Calculated properties

| formula | space group | system | method | remark | result | measured |
|---|---|---|---|---|---|---|
| Al2InGa3As6 | P31m | ε_biax = +0.8% in the (0001) plane | PBE+D3(BJ) | - | theoretical E_gap 0.40 eV | - |
| Ta4Nb3C7 | R-3m | ε_biax = +1% in the (0001) plane | DFT-PBE | - | theoretical E_gap 0.00 eV | - |
| trigonal Se | - | uniaxially strained by +2% along [11-20] | r²SCAN+D3(BJ) | - | lattice parameter c 5.009 Å; mass density 4.816 g/cm³; nearest-neighbor distance averaged over all atoms 2.381 Å; shortest Se–neighbor distance in the first coordination shell 2.381 Å; first-shell Se bond distance (max.) 2.383 Å; mean lateral strain ε_lat -0.577 % | unstrained Se (hexagonal (hP3), P3121): a = 4.366, c = 4.959 Å; unstrained Se (hexagonal chains, P3121): density 4.81 g/cm³ (298 K) |
| Ga2AlSb3 | Pm | uniaxially strained by -1% along [001] | PET-OMat-S (machine-learned potential) | - | E_strained − E_unstrained 0.858 meV atom⁻¹; σ_uniaxial (tensile > 0) -0.898 GPa | - |
| In2O | Pn-3m | - | RPBE | - | volume 23.4 A^3/atom | - |
| LaInGa | P-6m2 | +0.75% biaxial strain in the (10-10) plane | DFT-PBEsol | - | volume 26.0 A^3/atom | - |
| Al2Ni3P | R-3m | - | PET-OMat-S (machine-learned potential) | - | lowest ω_opt(Γ) (< 0 if imaginary) -107.7 1/cm | - |
| W4S3O5 | - | 2D form | PET-OMat-S (machine-learned potential) | - | lowest ω_opt(Γ) (< 0 if imaginary) 130.2 1/cm | - |
| L11 NiCu | - | ε_biax = -3.6% in the (0001) plane | DFT-r2SCAN | - | DOS within ~0.2 eV of EF 0.710 states/eV per atom; average electron speed at the Fermi level 4.214 10⁵ m/s | - |
| FePdCo2 | I4/mmm | ε_biax = +2.4% in the (001) plane | DFT-r2SCAN | - | net spin moment 1.78 Bohr magnetons per atom | - |
| Y6ScInN8 | C2/m | uniaxially strained by +2.25% along [001] | r²SCAN+rVV10 | - | theoretical Eg (direct) 1.114 eV | - |
| Tm5Ni2Sb | I4/mcm | - | DFT-PBE | - | volume 23.3 A^3/atom | - |
| In3GaSe4 | P3m1 | +2% biaxial strain in the (10-10) plane | PBE+D3(BJ) | - | theoretical E_gap 0.31 eV | - |
| Fe2PtNi | Pmmm | ε_biax = +4.5% in the (010) plane | DFT (LDA) | - | DOS within ~0.2 eV of EF 0.833 states/eV per atom; average electron speed at the Fermi level 3.123 10⁵ m/s; DOS spin polarization near EF -61.40 %; maximum local spin moment 2.727 Bohr magnetons | - |
| W2Mo2S7Se | Pm | - | HSE06@PBE | - | theoretical E_gap 1.25 eV | - |
| CdCoO2 | R-3m | - | LDA (VWN) | doubtful: the average over energy may be far from the value at the Fermi level itself, and can even change the other way | DOS within ~0.2 eV of EF 0.954 states/eV per atom | - |
| In2AlGaO6 | R3 | - | DFT-PBEsol | - | hole eff. mass (directional harmonic avg.) 1.653 mₑ | - |
| SbTaCl8 | P2 | - | r²SCAN+rVV10 | doubtful: it includes the strain energy of another functional's geometry | formation energy from the elements -1.38 eV per atom | - |
| Ga2GeSiO7 | Cm | - | DFT-r2SCAN | - | mass density 4.830 g/cm³; nearest-neighbor distance averaged over all atoms 1.710 Å; lattice parameter along the a axis 6.460 Å; unit-cell parameter b 8.027 Å; lattice parameter c 4.930 Å; ∠(a, c) of the conventional cell 108.7 ° | - |
| Ga5AlP4As2 | P3m1 | - | DFT-PBE | - | lowest ω_opt(Γ) (< 0 if imaginary) 41.57 1/cm | - |
| Mo2RuCoSi2 | Pmmm | +2.4% biaxial (001) strain at constant perpendicular cell length | BLYP | - | DOS within ~0.2 eV of EF 0.706 states/eV per atom | - |
| Ta3NbC2 | P2_1/m | - | DFT-r2SCAN | - | DOS within ~0.4 eV of EF 0.275 states/eV per atom; total energy with respect to the P2/m-ordered phase -0.153 meV atom⁻¹ | - |
| wurtzite CuI | P6_3mc | - | DFT-PBE | - | mass density 5.644 g/cm³; nearest-neighbor distance averaged over all atoms 2.628 Å; lattice parameter along the a axis 4.284 Å; lattice parameter c 7.051 Å; mean distance between the iodine site and the 4 closest atoms 2.630 Å | a = 4.31 Å (hP4); CuI (marshite, F-43m): density 5.63 g/cm³ |
| LiBiO2 | R-3m | - | PBE+D3(BJ) | - | hole eff. mass (directional harmonic avg.) 1.081 mₑ | - |